Computed values

HSE06 gives the (1 1 0) face of tetragonal ZrPbO$_{4}$ (I4$_{1}$md) (film thickness 7.4 Å) an EA of 5.9 eV.

HISS gives a neutral Pt vacancy (next to 1 Hf and 11 Pt) in tetragonal HfPt$_{8}$ (I4/mmm) (cell size N$_{atoms}$ = 27) a density of electronic states g(E) within roughly 0.4 eV on either side of the Fermi level of 0.577 states/eV per atom.

PET-OMat-S (machine-learned potential) predicts that Zr2Ti3N5 (Immm) has a formation enthalpy of -1.7 eV/atom.

r2SCAN gives a neutral N vacancy in monoclinic CaAsN (P2$_{1}$/m) (cell size N$_{atoms}$ = 48) a calculated gap between the highest occupied and lowest unoccupied levels of 0.000 eV.

HSE12 predicts that the (1 0 0) face of tetragonal ordered PbSe$_{0.4}$Te$_{0.6}$ (I4/mmm) (film thickness 6.7 Å) (remark: doubtful: it includes the strain energy of another functional's geometry) has a γ$_{surf}$ of 0.5 J/m2.

r2SCAN predicts that the (0 1 0) face of orthorhombic LaY$_{4}$P$_{5}$ (Immm) (film thickness 11.4 Å) has a mean distance to the closest neighbouring atom of 2.829 Å, a slab thickness d between the centres of the outermost atoms of 8.931 Å and a minimum nearest-neighbour distance of 2.756 Å.

PBEsol predicts that a (001)-oriented film of Ni$_{4}$ZnO$_{5}$ (parent-cubic {110} orientation, thickness of about 7 Å, with replacement of the outermost nickel by manganese) has a density of electronic states g(E) within roughly 0.2 eV on either side of the Fermi level of 0.368 states/eV per atom, a spin polarization around the Fermi energy of 28.55 % and a largest local spin magnetic moment μ$_{spin}$ of 3.993 μB.

r2SCAN gives the (1 0 0) face of tetragonal NbMo (P4/nmm) (film thickness 6.8 Å) a vacuum work function of 4.6 eV.

HSE06 predicts that a neutral N vacancy (site 2 of 2) in Al6N5P (P31m) (36-atom cell) has an average outward relaxation of the first-neighbor shell around the defect of -0.029 Å and a maximum displacement of a host atom from its unrelaxed position of 0.141 Å.

PBEsol gives monoclinic Pb$_{6}$Se$_{5}$Te (C2/m) a minimum optical phonon frequency ω$_{min}$ at the Γ point (imaginary modes negative) of 30.67 cm-1.

MACE-MPA-0 (machine-learned potential) gives a neutral Sb interstitial in Gd5Sb3 (P63/mcm) (32-atom cell, Gd-rich) an E$_{form}$ of 1.0 eV.

MS0 gives monoclinic CdBe$_{2}$Se$_{3}$ (Cc) (remark: doubtful: it includes the strain energy of another functional's geometry) a formation enthalpy of -0.8 eV/atom.

r2SCAN gives a Sr-on-Ba substitution (next to 2 Pt and 1 S) in rhombohedral Ba$_{8}$Pt$_{3}$S (R-3m) (x_Sr = 12.5%) a density of electronic states g(E) within roughly 0.4 eV on either side of the Fermi level of 0.693 states/eV per atom.

r²SCAN+SOC predicts that a neutral Sb vacancy in chalcopyrite ZnGeSb$_{2}$ (32-atom simulation cell, with respect to the elemental phases) (remark: doubtful: it includes the strain energy of another functional's geometry) has an E$_{form}$ of 1.8 eV.

PBEsol predicts that Ba9Ga4 (I4/m) has a volume per atom of 38 Å3/atom.

LDA predicts that a neutral Al-on-Ag antisite in IrAgCu2Al4 (P3m1) (32-atom cell) has a density of electronic states g(E) within roughly 0.4 eV on either side of the Fermi level of 0.245 states/eV per atom.